Computed values

With PET-OMAD-S (machine-learned potential), we obtain for Ga3SbAs2 in P3m1 an average volume per atom of 24.6 A^3/atom.

Calculations on NbSnS4 in C2/m (+1.6% biaxial strain in the (100) plane) with PBE+D3(BJ) yield a lattice constant a of 12.76 Å, a b lattice parameter of 3.569 Å, a lattice constant c of 6.549 Å, a density ρ of 4.400 g cm⁻³, a mean nearest-neighbor separation of 2.498 Å and a smallest first-neighbour distance of sulfur of 2.463 Å.